Computed values

[r²SCAN+rVV10] α-cristobalite SiO2(101) at a hydroxyl coverage of 4.9 nm⁻² (one OH per silanol Si), reaction O-SiH2(NEt2)* + OH → O-SiH2(NEtCHMe)* + H2O (hydrogen abstraction by a radical; following O-H* + SiH2(NEt2)2 → O-SiH2(NEt2)* + HNEt2; the grafted Si is bonded to one O of the surface), cell area 1.63 nm²: calculated gap of the thin slab with its surface states (before the step) = 5.19 eV, calculated gap of the thin slab with its surface states (after the step, with any gaseous product gone) = 2.38 eV
[HSE06-D3(BJ)//r²SCAN+rVV10] NH2/NH-terminated β-Si3N4(0001) (6.0 and 6.0 nm⁻², respectively), reaction N-H* + Si(OMe)4 → N-Si(OMe)3* + MeOH (first ligand exchange), cell area 1.50 nm²: calculated gap of the thin slab with its surface states (before the step) = 4.14 eV, highest occupied level of the slab (before the step, relative to vacuum) = -4.87 eV, lowest unoccupied level of the slab (before the step, relative to vacuum) = -0.73 eV, calculated gap of the thin slab with its surface states (at the transition state) = 4.23 eV, calculated gap of the thin slab with its surface states (after the step, with any gaseous product gone) = 4.17 eV, highest occupied level of the slab (after the step, with any gaseous product gone, relative to vacuum) = -4.95 eV
[r²SCAN+rVV10] Si(100)-2×1 slab with the dangling bond of every dimer atom saturated by one H, reaction Si-H* + SiH2(NEt2)2 → Si-NEt2* + SiH3(NEt2) (ligand's swap with surface hydrogen), cell area 1.18 nm² (remark: crowded by its periodic images; its k-points omit Γ, so the gap may be too wide): calculated gap of the thin slab with its surface states (at the transition state) = 1.67 eV
[HSE06-D3(BJ)//r²SCAN+rVV10] Ge(111) with a single hydrogen atom chemisorbed on each first-layer germanium atom, etch step (*Ge)SiH3 → *GeH + SiH2(g) (SiH2 leaving), cell area 1.25 nm² (remark: its k-points omit Γ, so the gap may be too wide): calculated gap of the thin slab with its surface states (before the step) = 1.82 eV, highest occupied level of the slab (before the step, relative to vacuum) = -4.86 eV, lowest unoccupied level of the slab (before the step, relative to vacuum) = -3.05 eV, calculated gap of the thin slab with its surface states (after the step, with any gaseous product gone) = 1.82 eV, highest occupied level of the slab (after the step, with any gaseous product gone, relative to vacuum) = -4.87 eV, lowest unoccupied level of the slab (after the step, with any gaseous product gone, relative to vacuum) = -3.05 eV
[HSE06-D3(BJ)//r²SCAN+rVV10] chlorine-passivated Si0.5Ge0.5(100)-2×1 surface with a single Cl bonded to every dimer atom, etch step (*Ge)GeCl3 + Cl2(g) → *GeCl + GeCl4(g) (Cl2 breaking the last Ge-Ge back bond; once the site has reacted with 2 Cl2), initial-state bond distances at the Ge site: 2.17, 2.17 and 2.19 Å to Cl, 2.57 Å to another Ge, with the 2.57 Å bond breaking, surface cell of 1.22 nm² (remark: includes the strain of a crowded layer; its k-points omit Γ, so the gap may be too wide; one random arrangement of the alloy): calculated gap of the thin slab with its surface states (before the step) = 2.01 eV, highest occupied level of the slab (before the step, relative to vacuum) = -6.84 eV, lowest unoccupied level of the slab (before the step, relative to vacuum) = -4.83 eV
[HSE06-D3(BJ)//r²SCAN+rVV10] clean alpha-Al2O3 (0001), etch step *AlBr2 + HBr(g) → *AlBr2-Br + H (on 1 O) (HBr splitting its H-Br bond; once the site has reacted with 2 HBr), cell area 1.37 nm² (remark: the reference surface relaxed to a lower form; the site starts with other ligands than the equation's): calculated gap of the thin slab with its surface states (before the step) = 5.00 eV, highest occupied level of the slab (before the step, relative to vacuum) = -7.56 eV, lowest unoccupied level of the slab (before the step, relative to vacuum) = -2.56 eV, calculated gap of the thin slab with its surface states (with the products adsorbed) = 4.26 eV